Crystal	Space group	Method	Result	experiment
GaO	Aea2	r²SCAN	density 4.90 g/cm³; energy above competing phases 8 meV/atom; cohesive energy 4.60 eV/atom	-
BaS2	C2/c	r²SCAN	density 3.74 g/cm³; energy above competing phases -8 meV/atom; cohesive energy 4.32 eV/atom	density = 3.84 g/cm³ (YbS2 type, single crystal, X-ray density, X-ray diffraction)
Zr2In2Si3Te	Cmcm	r2SCAN+rVV10	density 6.23 g/cm³; energy above competing phases 30 meV/atom; cohesive energy 4.86 eV/atom; states at Fermi level 0.24 per eV per atom	-
ordered In0.75Ga0.25Te	P31m	r2SCAN+rVV10	density 5.58 g/cm³; cohesive energy 3.04 eV/atom	-
NbRuGe	Pnma	r²SCAN	density 9.54 g/cm³; energy above competing phases 12 meV/atom; cohesive energy 6.00 eV/atom; states at Fermi level 0.73 per eV per atom	-
Li2Zr3N4	R-3m	r²SCAN	density 5.78 g/cm³; energy above competing phases 14 meV/atom; cohesive energy 5.96 eV/atom; states at Fermi level 0.23 per eV per atom	-
SrLa2Sb5Se4S8	P1	r²SCAN	density 4.83 g/cm³; energy above competing phases 85 meV/atom; cohesive energy 3.80 eV/atom; states at Fermi level 0.37 per eV per atom	-
CsNb2O4	P4/mmm	r²SCAN	density 6.62 g/cm³; energy above competing phases 143 meV/atom; cohesive energy 6.00 eV/atom; states at Fermi level 0.24 per eV per atom	-
CuPt-ordered In2AsP	R3m	r²SCAN	density 5.15 g/cm³; energy above competing phases 7 meV/atom; cohesive energy 3.14 eV/atom	-
Hg2(HF)(OH)2F2	P21	r2SCAN+rVV10	density 7.08 g/cm³; energy above competing phases 30 meV/atom; cohesive energy 2.94 eV/atom	-
Co2WN3	Cmc21	r²SCAN	density 8.41 g/cm³; energy above competing phases 153 meV/atom; cohesive energy 5.37 eV/atom; states at Fermi level 0.21 per eV per atom	-
CuI	Pnma	r²SCAN	density 5.89 g/cm³; energy above competing phases 30 meV/atom; cohesive energy 2.76 eV/atom	CuI (F-43m): cohesive energy = 2.66 eV per atom (heats of formation); CuI (marshite, F-43m): density = 5.63 g/cm³
GaTaW8Se3S15	P3m1	r2SCAN+rVV10	density 6.94 g/cm³; cohesive energy 5.58 eV/atom	-
Na8Ba3SrMg4(PO4)8	P-3	r²SCAN	density 3.82 g/cm³; energy above competing phases 2 meV/atom; cohesive energy 5.33 eV/atom	-
ZnTi2O4	P41212	r²SCAN	density 4.92 g/cm³; energy above competing phases 115 meV/atom; cohesive energy 5.91 eV/atom	-
MgV2O6·2H2O	C2/m	r2SCAN+rVV10	density 2.99 g/cm³; energy above competing phases 16 meV/atom; cohesive energy 4.96 eV/atom	-